Calculated properties

PBEsol on HSE06 geometries predicts that In-site Al next to O-site N in cubic indium oxide (charge +2, spin 1/2, on the In site with 6 O at a mean 2.19 Å, about C1 symmetry, nucleus: In with 5 O at 2.16 to 2.19 Å and 1 N at 2.53 Å, 2.53 Å from the atom with the most spin) (remark: the isotropic part lacks core polarization) has a ¹¹⁵In isotropic hyperfine constant of -94.5 MHz and a ¹¹⁵In dipolar hyperfine coupling T (A∥ = A_iso + 2T) of -1.82 MHz.
hybrid DFT (HSE06) gives In-site Fe in InP (indium phosphide) (charge -1, spin 2, about D2d symmetry, nucleus: In with 4 P at 2.54 to 2.57 Å, 4.13 Å from the atom with the most spin, mean of 8 alike) (remark: the isotropic part lacks core polarization) a ¹¹⁵In isotropic hyperfine constant of 11.1 MHz and a ¹¹⁵In dipolar hyperfine coupling T (A∥ = A_iso + 2T) of 0.61 MHz.